DFT results

1. clean Cu(111) surface, surface Cu atom (bonded to 9 Cu, and to Cl of the adsorbate; 0.1 Å above the adsorbate-free surface's top heavy atom; one of 4 alike) beside reacted SiCl4 (split into Cl3Si (on Cu) and Cl (on Cu)), θ = 1.14 nm⁻²: r2SCAN+rVV10 (remark: other products may be lower) shortest Cu–Cu bond 2.49 Å, longest Cu–Cu bond 2.55 Å, distance from surface Cu to the bonded Cl atom of the adsorbate 2.63 Å